First-principles data

Within r2SCAN with HSE06 band edges, an interstitial H atom in MoTeO6 (space group R-3) is found to have a transition level above valence band (+1/-1) of 2.73 eV and a transition level below conduction band (+1/-1) of 0.14 eV.